Calculated properties

NiCu₅ (C2/m), (100) facet, 18.4 Å slab; DFT (PBE) (remark: doubtful: it includes the strain energy of another functional's geometry); surface energy 1.76 J/m²
TiNbGe₂Si₂ (C2), (100) facet, 6.4 Å slab; DFT (PBE); mean distance to the nearest neighbour 2.588 Å; distance between the film's outermost nuclei 4.710 Å; shortest distance between two atoms 2.522 Å